formula & space group & case & functional & remark & result \\
\hline
orthorhombic CaNiIn2 & #63 & DFT-r2SCAN optimised structure, a_0 < c_0 < b_0 & PBEsol + Boltzmann transport with a constant mean free path & the same calculation in r2SCAN missed its lab check & apparent Hall density at T = 295 K based on the magnitude of the average R_H 12.4 ×10²² cm⁻³; Hall-effect mobility at 295 K per nm of carrier mean free path 0.350 cm² V⁻¹ s⁻¹ \\
the gas-phase dissociative ionization e⁻ + MeCN → CH2CN⁺ + H + 2 e⁻ & - & parent molecule: acetonitrile & B2GP-PLYP-D3(BJ)//ωB97X-D3(BJ) & this method's mean absolute error is over its lab check's limit & thermochemical onset at 0 K 14.23 eV \\
clean Si(001)-(2×1) surface & - & reaction SiH3CH3(g) → SiH2CH3* + H* (dissociative adsorption) at neighbouring atoms of two dimers in one row (bare Si and bare Si), 2.36 nm² supercell & r2SCAN+rVV10 & - & transition-state interatomic distance of the Si–Si bond made in the reaction 2.91 Å; d(H–Si) at the TS (bond formed) 1.71 Å; R(Si-H) in the transition-state geometry, bond broken 1.71 Å; lower-bound estimate of the transition structure's imaginary frequency 168 1/cm \\
alpha-quartz SiO2 & - & Te_{O} center, spin-polarized, total moment 2 μB at charge state +2 and 1 μB at charge state +1, not the lowest-energy structure but a metastable one at charge state +1 & DD-r2SCAN & such values missed their lab check & reorganisation energy λ for q = +2, starting at the q = +1 equilibrium geometry 1.03 eV; Huang-Rhys parameter for charge state +2, from the relaxed geometry of charge state +1 32; effective harmonic phonon energy of the q = +2 potential energy curve in the +2/+1 configuration coordinate diagram 24 meV; reorganisation energy λ for q = +1, starting at the q = +2 equilibrium geometry 1.06 eV; Huang-Rhys parameter for charge state +1, from the relaxed geometry of charge state +2 34; effective harmonic phonon energy of the q = +1 potential energy curve in the +2/+1 configuration coordinate diagram 23 meV \\
amorphous Ga-Zn oxide (Ga:Zn = 1:5) & - & O atom (neighbours Zn at 1.93 Å (which has 4 O), Zn at 1.97 Å (4 O), Zn at 2.02 Å (4 O), Zn at 2.05 Å (4 O)), defect-free, quenched sample 2 & DFT-r2SCAN & not checked against measurements; a learned potential made the glass & initial-state contribution to the O 1s binding energy shift from the average over O atoms in the defect-free film 0.58 eV \\
gaseous AlH3(OH2) & - & name: aquatrihydridoaluminium & ωB97M-V//ωB97X-D3(BJ) & not checked against measurements; the ion is at best metastable & vertical photodetachment energy of the anion (loosely associated fragments) 1.34 eV \\
a free-standing (-101) film of 8 cation layers cut from monoclinic (P21/c) ZrO2 & - & with 1 × (O replaced by NH) on each face per 35 Å² cell & HSE06 on r2SCAN+rVV10 geometries & not checked against measurements; sensitive to the arrangement of H; the k-mesh can miss a band edge & ionization energy averaged over both surfaces 6.18 eV; EA (average of both surfaces) 1.65 eV; computed E_gap (counting any surface states) 4.53 eV \\
gas-phase dissociative ionization e⁻ + SiMe(OH)2 → SiMe(OH) + OH⁺ + 2 e⁻ & - & - & ωB97M-V//ωB97X-D3(BJ) & not checked against measurements & thermochemical onset at 0 K 16.74 eV \\
a parallel bilayer of BN midway between Ab Bc and Ab Ca stacking & - & under a vertical pressure of 8 GPa, sites lettered from the bottom, anions in capitals & DFT (LDA) & not checked against measurements & energy (enthalpy) relative to Ab Bc stacking 14.93 meV per unit cell; d_int (distance between the layers' facing atomic planes) 2.873 Å \\
the reaction CH2C(O)CHC(CH)O* + O* → CH2C(O)CHC(C)O* + OH* on Ru(10-11) & - & - & harmonic transition-state theory on rev-vdW-DF2 & this method missed its lab check on barriers & log₁₀(k_1/s⁻¹), forward step, per site with θ = 1 for each adsorbed reactant, T = 200 °C -2.2; log₁₀(k_1/s⁻¹), forward step, per site with θ = 1 for each adsorbed reactant, T = 300 °C 0.5; log₁₀(k_1/s⁻¹), forward step, per site with θ = 1 for each adsorbed reactant, T = 400 °C 2.4; lg(k_rev/s⁻¹) at 300 °C, site-normalised, unit coverages 1.7 \\
Cu (111), bare & - & reaction HfCp(NMe2)3 → Hf(C5H5)(NMe2)2* + NMe2* (HfCp(NMe2)3 = (cyclopentadienyl)tris(dimethylamido)hafnium) at a full inhibitor layer of butylamine (bound by BuNH2 → C4H10N* + ½ H2; 6.1 per nm²), surface cell area 1.48 nm² & r2SCAN+rVV10 & not checked against measurements; a surface atom is drawn up, over an unknown barrier; an inhibitor lifts off the surface, over an unknown barrier; from a constrained structure, not a true saddle; includes a rearrangement of the surface & ΔE_TS (vs. separated reactants) 2.60 eV; reaction barrier from the adsorbed state 3.08 eV; E_TS(inhibited) − E_TS(uninhibited), each at its best site 3.37 eV \\
the reaction cyclo[CH(SiI3)CHCHCHCH]* → cyclo[CH(SiI2)CHCHCHCH]* + I* on Ru/Si-terminated CsCl-type RuSi(110) & - & - & rev-vdW-DF2 & not checked against measurements & reaction energy at infinite separation of the adsorbed species -2.04 eV \\
freestanding SnO2 thin film with (100) surfaces and 6 cation layers derived from the orthorhombic α-PbO2-type structure (Pbcn) & - & Miller indices referred to a 4.7 × 5.7 × 5.2 Å cell, 2 HF adsorbed per 30 Å² surface cell on each side & r2SCAN on r2SCAN+rVV10 geometries & not checked against measurements & surface energy σ (mean of both faces, relative to the crystal and free HF at 0 K) -0.67 J/m²; total energy referenced to the bulk P42/mnm rutile phase and isolated HF molecules (T = 0 K) -157.5 meV per cation; energy of the parent bulk crystal relative to bulk rutile (P42/mnm) 50.4 meV per cation; ΔE per adsorbed HF with respect to the clean film (negative when adsorption is favored) -2.417 eV \\
Mo(110) with half a monolayer of O adsorbed at three-fold hollows in a (2×1) pattern & - & surface Mo atom (bonded to H, O and 10 Mo; 1.1 Å below the adsorbate-free surface's top heavy atom) beside reacted acetylacetone (enol) (split into C5H7O2 (on Mo) and H (on Mo)), 0.89 nm⁻² coverage & r2SCAN+rVV10 & other products may be lower & r(Mo-H) 1.87 Å; r(Mo-O) 2.04 Å; shortest Mo-Mo bond distance 2.65 Å; longest Mo–Mo bond length 3.18 Å \\
Ni2ZnGe & Fm-3m & r2SCAN structure & r2SCAN + SOC + Boltzmann transport with a constant mean free path & not checked against measurements & three-axis average of the transverse orbital MR at a field-mean free path product of 100 T nm 0.45 %; three-axis average of the transverse orbital MR at a field-mean free path product of 1000 T nm 15 %; longitudinal orbital magnetoresistance Δρ/ρ at Bℓ = 100 T nm, averaged over three axes 0.12 %; longitudinal orbital magnetoresistance Δρ/ρ at Bℓ = 1000 T nm, averaged over three axes 5.5 % \\
(100) face of iridium & - & - & DFT-PBEsol & - & electron work function 5.68 eV \\